hexagonal Sc<sub>2</sub>AgTiN<sub>4</sub> (P-6m2), -1% biaxial strain parallel to (0001); DFT-PBE; density of states within about 0.2 eV of the Fermi level 0.162 states/eV per atom; energy relative to the unstrained cell 2.658 meV/atom; mean in-plane stress, positive in tension -3.223 GPa
FeCoB2 (I-4m2); DFT-PBE; density of states within about 0.2 eV of the Fermi level 0.548 states/eV per atom; spin polarisation near the Fermi level -43.56 %; largest spin moment on one atom 1.499 μB
tetragonal Na<sub>5</sub>NiSO<sub>2</sub> (P4/mmm); DFT-PBEsol; density of states within about 0.2 eV of the Fermi level 0.613 states/eV per atom; spin polarisation near the Fermi level -100 %; largest spin moment on one atom 0.789 μB
GaSbTe<sub>3</sub>, atomically thin sheet; DFT-r2SCAN; density of states within about 0.2 eV of the Fermi level 0.381 states/eV per atom
tetragonal Ta<sub>3</sub>NbAl<sub>4</sub> (I4/mmm); DFT-PBEsol; density of states within about 0.2 eV of the Fermi level 0.390 states/eV per atom
cubic NiSiC (F-43m); DFT-PBE; density of states within about 0.2 eV of the Fermi level 0.307 states/eV per atom; mean Fermi velocity 4.906 10⁵ m/s
hexagonal Y<sub>2</sub>MnFeO<sub>6</sub> (P-6m2); DFT-r2SCAN (remark: not the ground state); density of states within about 0.2 eV of the Fermi level 0.077 states/eV per atom; spin polarisation near the Fermi level -13.73 %; largest spin moment on one atom 3.728 μB
RuNbO4 (Cmmm); revPBE; density of states within about 0.2 eV of the Fermi level 0.661 states/eV per atom; spin polarisation near the Fermi level -24.77 %; largest spin moment on one atom 0.291 μB
trigonal NbWS<sub>3</sub>Se (P3m1), +2% biaxial strain parallel to (0001); PBE+D3(BJ); density of states within about 0.2 eV of the Fermi level 0.464 states/eV per atom; energy relative to the unstrained cell 10.71 meV/atom; mean in-plane stress, positive in tension 4.749 GPa
tetragonal LaPdInO<sub>4</sub> (I4mm); DFT-r2SCAN (remark: doubtful); density of states within about 0.2 eV of the Fermi level 0.057 states/eV per atom
monoclinic Ti<sub>3</sub>IrSi<sub>4</sub> (Pm), +0.8% biaxial strain parallel to (001); DFT-PBEsol; density of states within about 0.2 eV of the Fermi level 0.553 states/eV per atom; energy relative to the unstrained cell 1.269 meV/atom; mean in-plane stress, positive in tension 1.955 GPa
hcp Mg (P63/mmc); DFT-PBE; density of states within about 0.2 eV of the Fermi level 0.434 states/eV per atom; Drude plasma energy (mean over directions) 7.785 eV; Drude plasma energy (in the basal plane) 7.605 eV; Drude plasma energy (along c) 8.132 eV; resistivity times mean free path, ρλ (mean over directions) 9.343 10⁻¹⁶ Ω m²; resistivity times mean free path, ρλ (in the basal plane) 9.627 10⁻¹⁶ Ω m²
PtNiSi2 (Pmn21), -2.4% biaxial strain in the (001) plane, other dimensions held; DFT (LDA); density of states within about 0.2 eV of the Fermi level 0.272 states/eV per atom; energy relative to the unstrained cell 23.35 meV/atom; mean in-plane stress, positive in tension -12.35 GPa
rhombohedral Zr<sub>2</sub>CN (R-3m), +3% biaxial strain parallel to (0001); LAK; density of states within about 0.2 eV of the Fermi level 0.247 states/eV per atom; mean Fermi velocity 8.269 10⁵ m/s
rhombohedral SrHgCl<sub>3</sub> (R3c); vdW-DF-C09; density of states within about 0.2 eV of the Fermi level 0.331 states/eV per atom
monoclinic Co<sub>5</sub>Pd<sub>3</sub> (Pm), -1% biaxial strain parallel to (100); DFT-PBEsol; density of states within about 0.2 eV of the Fermi level 0.850 states/eV per atom; spin polarisation near the Fermi level -62.24 %; largest spin moment on one atom 1.810 μB; energy relative to the unstrained cell 2.953 meV/atom; mean in-plane stress, positive in tension -4.010 GPa
BaSrPb2O6 (P4/mmm); PBE+U (remark: doubtful); density of states within about 0.2 eV of the Fermi level 0.141 states/eV per atom
tetragonal Mo<sub>5</sub>As<sub>4</sub> (I4/m), under +3.38% shear between [100] and [001]; DFT-PBEsol; density of states within about 0.2 eV of the Fermi level 0.472 states/eV per atom; energy relative to the unstrained cell 6.261 meV/atom; shear stress 3.579 GPa
hexagonal CrNbS<sub>4</sub> (P-6m2), P = 2 GPa; rVV10 (remark: doubtful); density of states within about 0.2 eV of the Fermi level 0.494 states/eV per atom
orthorhombic AgAl<sub>3</sub> (Cmmm); DFT-PBEsol; density of states within about 0.2 eV of the Fermi level 0.353 states/eV per atom
hexagonal MoReS<sub>4</sub> (P-6m2); TPSS; density of states within about 0.2 eV of the Fermi level 0.607 states/eV per atom
Li2AuSn (F-43m), -2.4% biaxial strain in the (111) plane; PBEsol+D3(BJ); density of states within about 0.2 eV of the Fermi level 0.245 states/eV per atom; mean Fermi velocity 10.51 10⁵ m/s
cubic Mn<sub>3</sub>InC (Pm-3m), in the unit cell of Ti<sub>3</sub>InC; revPBE; density of states within about 0.2 eV of the Fermi level 0.613 states/eV per atom; spin polarisation near the Fermi level -48.46 %; largest spin moment on one atom 3.336 μB
AgAlOSe (Pmm2), at 0.5 GPa; r2SCAN+D3(BJ) (remark: doubtful); density of states within about 0.2 eV of the Fermi level 0.125 states/eV per atom
trigonal HfPt<sub>2</sub>Se<sub>6</sub> (P-3m1), -1% strain applied along the [1-100] axis; PBE+D3(BJ); density of states within about 0.2 eV of the Fermi level 0.129 states/eV per atom; energy relative to the unstrained cell 0.801 meV/atom; uniaxial stress, positive in tension -1.197 GPa
hexagonal VPdSi (P-62m); vdW-DF-C09 (remark: not the ground state); density of states within about 0.2 eV of the Fermi level 0.836 states/eV per atom; spin polarisation near the Fermi level 26.76 %; largest spin moment on one atom 1.088 μB
MoRuSi (F-43m); WC (remark: doubtful); density of states within about 0.2 eV of the Fermi level 0.129 states/eV per atom
rhombohedral MgIrAs<sub>2</sub> (R3m); DFT-r2SCAN; density of states within about 0.2 eV of the Fermi level 0.494 states/eV per atom; mean Fermi velocity 4.855 10⁵ m/s
SnSi3Ge4 (R3m), -2.25% biaxial strain in the (0001) plane; DFT-PBE; density of states within about 0.2 eV of the Fermi level 0.099 states/eV per atom; energy relative to the unstrained cell 11.83 meV/atom; mean in-plane stress, positive in tension -3.477 GPa
rhombohedral lanthanum manganite (R-3c), ferromagnetic (0001) planes stacked antiferromagnetically; DFT-PBE; density of states within about 0.2 eV of the Fermi level 0.240 states/eV per atom; spin polarisation near the Fermi level 82.54 %; largest spin moment on one atom 3.911 μB; vs experimental value: LaMnO3 (orthorhombic, Pnma): ordered moment 3.7 μB (for Mn, 4.2 K)
rhombohedral Mn<sub>2</sub>CoPdSb<sub>2</sub> (R3m); DFT-PBE; density of states within about 0.2 eV of the Fermi level 0.456 states/eV per atom; spin polarisation near the Fermi level 44.77 %; largest spin moment on one atom 3.572 μB
monoclinic Pd<sub>2</sub>GeSi (P2<sub>1</sub>/m), under +3% shear between [001] and [100]; rSCAN; density of states within about 0.2 eV of the Fermi level 0.280 states/eV per atom